Simulation summary

| Formula | Symmetry | System | Method | Volume per atom [A^3/atom] |
|---|---|---|---|---|
| Cd3Zn3S2Se4 | #156 | -0.8% uniaxial deformation along [1-100] | r²SCAN+D3(BJ)-ATM | 24.2 |